First-principles data

compound  symmetry  case  method  remark  result
Ti$_{2}$ScYO$_{7}$  C2  nitrogen replacing oxygen (site 3 of 4), x_N = 7.14%  BEEF-vdW  -  calculated max. energy gap near E$_{F}$ 2.199 eV; calculated energy of the lowest unoccupied state relative to the highest occupied state 0.558 eV
HgCd$_{2}$O$_{3}$  Cc  -  PBEsol+D3  doubtful: it includes the strain energy of another functional's geometry  formation energy referenced to the C2/c phases of HgO and CdO -6.413 meV atom⁻¹
AlB2-type Ga$_{2}$Ba  P6/mmm  (11$\bar{2}$0) facet, film thickness 17.5 Å  DFT (PBEsol)  -  surface energy γ 0.9 J m⁻²
Ta2Nb3Te4  Cm  -  DFT (PBEsol)  -  average distance between Nb and its 7 nearest neighbours 2.862 angstrom; average distance between Ta and its 7 nearest neighbours 2.831 angstrom
Rh$_{3}$Ir  Pmmm  neutral antisite rhodium on the iridium sublattice, 32-atom supercell  r2SCAN+D3(BJ)-ATM  -  near-Fermi-level density of states (DOS, window half-width ≈ 0.4 eV) 1.196 states/eV per atom
FeSi$_{2}$  -  (110)-oriented film, ~8 Å thick, outermost Fe replaced by Co  DFT (PBEsol)  -  near-Fermi-level density of states (DOS, window half-width ≈ 0.2 eV) 0.773 states/eV per atom
Ca2PdCuAl4  Amm2  (010) surface, 4.2 Å film  HISS  -  E$_{vac}$ − E$_{F}$ 3.1 eV
Mg$_{3}$Si$_{2}$  P4/mbm  -  DFT (r2SCAN)  -  unit-cell edge length a 6.870 angstrom; c 4.038 angstrom
Al$_{4}$NiPtRu$_{2}$  R$\bar{3}$m  (11$\bar{2}$0) facet, film thickness 6.3 Å  DFT (r2SCAN)  -  E$_{vac}$ − E$_{F}$ 4.9 eV
InTlF$_{3}$  C2/m  (110) facet, film thickness 8.4 Å  r2SCAN+SOC  -  ionization energy 6.2 eV
BiSn$_{2}$Pd$_{9}$  P4/mmm  aluminum replacing tin, 1 out of 4  AM05  doubtful: the average over energy may be far from the value at the Fermi level itself, and can even change the other way  near-Fermi-level density of states (DOS, window half-width ≈ 0.4 eV) 0.327 states/eV per atom
BaSrSi  Pnma  -  DFT (PBEsol)  -  VRH shear modulus G 16.68 GPa; Hill-averaged Young's modulus 42.10 GPa; ν$_{H}$ 0.262; polycrystalline P-wave velocity 3.570 km/s; polycrystalline transverse sound velocity 2.026 km/s; θ$_{D}$^el 206.1 K